Computed values

Task: estimate the r2SCAN result for Hf3ZrZnGa11 (P4mm, tetragonal).
Answer: enthalpy of formation -0.43 eV/atom

Task: estimate the r2SCAN result for Mn3Sb2 (R-3m, rhombohedral).
Answer: enthalpy of formation -0.11 eV/atom

Task: estimate the r2SCAN+U result for CuMnPdO4 (Imma, orthorhombic).
Answer: enthalpy of formation -1.13 eV/atom

Q: What does r2SCAN+U+rVV10 give for CsK2TiBr6 (P1, triclinic)?
A: The enthalpy of formation is -1.74 eV/atom.

Q: What does r2SCAN give for Pd2InSn2 (Pmmn, orthorhombic)?
A: The enthalpy of formation is -0.40 eV/atom.

Q: What does r2SCAN give for EuAt2·2H2O (C2/c, monoclinic)?
A: The enthalpy of formation is -1.25 eV/atom.

Task: estimate the r2SCAN result for ZrTiMn (Imma, orthorhombic).
Answer: enthalpy of formation -0.08 eV/atom

Q: What does r2SCAN+rVV10 give for KVBrCl6 (C2, monoclinic)?
A: The enthalpy of formation is -1.34 eV/atom.

Task: estimate the r2SCAN result for Hf4RhPd3 (Pm, monoclinic).
Answer: enthalpy of formation -0.74 eV/atom

Task: estimate the r2SCAN result for Rh2CdGa (P4/mmm, tetragonal).
Answer: enthalpy of formation -0.51 eV/atom

Q: What does r2SCAN give for Tb2Nb3Ge4 (Pnma)?
A: The enthalpy of formation is -0.83 eV/atom.

Q: What does r2SCAN give for ordered Sr0.5Ca0.5Au3 (Pm-3, cubic)?
A: The enthalpy of formation is -0.53 eV/atom.

Q: What does r2SCAN+rVV10 give for C4H2O4Pb (P21/c, monoclinic)?
A: The enthalpy of formation is -0.78 eV/atom.

Q: What does r2SCAN+rVV10 give for C15H19NO5 (P-1, triclinic)?
A: The enthalpy of formation is -0.24 eV/atom.

Q: What does r2SCAN give for Ta2PtAl3 (R-3m, rhombohedral)?
A: The enthalpy of formation is -0.67 eV/atom.

Task: estimate the r2SCAN result for Sc5Sb2As2 (Cmce, orthorhombic).
Answer: enthalpy of formation -1.21 eV/atom